As4Hf2Ni4Zr (#121), with the lattice vectors of Hf2ZrNi4Sb4 by DFT (r2SCAN) → hole mass (harmonic mean over directions) 0.380 m_e
Ruddlesden-Popper Ba4S10Zr3 (#139) by DFT (PBEsol) → hole mass (harmonic mean over directions) 0.753 m_e